With one-shot HSE06 on r²SCAN+rVV10 orbitals and geometries, we obtain for a self-supporting (101)-cut sheet of tetragonal anatase (I41/amd) TiO$_{2}$ made up of 6 layers of cations ((2×1) surface supercell, unpassivated, 1 Ta_Ti + 1 N_O per 39 Å², dopants in the subsurface (second) cation layer) (remark: the same calculation in r2SCAN+rVV10 missed its lab check) a tantalum segregation energy relative to the mid-slab position, negative values favorable of -0.155 eV per Ta.

With PBEsol on r²SCAN+rVV10 geometries, we obtain for a free-standing (100) slab of polar orthorhombic (Pca21) HfO$_{2}$ with 6 cation layers (polar axis c, bare 1×2 supercell (51 Å²), 1 Ta_Hf and 1 N_O in the outermost cation layer) (remark: the same calculation in r2SCAN+rVV10 missed its lab check; the doped film is only metastable with the dopants in the middle) a tantalum segregation energy relative to the mid-slab position, negative values favorable of -0.704 eV per Ta.